Computed values

Crystal & System & Theory & Remark & Result \\
\hline
elementary step Ta(CH$_3$)I$_4$* + * → TaI$_4$* + CH$_3$* on Al-terminated Al$_3$Ta(110) & - & RPBE//rev-vdW-DF2 & this method puts whole depositions too far uphill & surface reaction energy ΔE, each adsorbate in its own cell -1.04 eV \\
free pair of neutral potassium and arsenic atoms & ΔE = E$_{pair}$ − ΣE_atom, lowest electronic state identified & scalar-relativistic LDA & not checked against measurements & interaction energy at a separation of 1.1 Å 71.57 eV; interaction energy at a separation of 1.2 Å 46.69 eV; interaction energy at a separation of 1.3 Å 30.44 eV; interaction energy at a separation of 1.4 Å 19.89 eV; interaction energy at a separation of 1.5 Å 13.03 eV; interaction energy at a separation of 1.6 Å 8.538 eV \\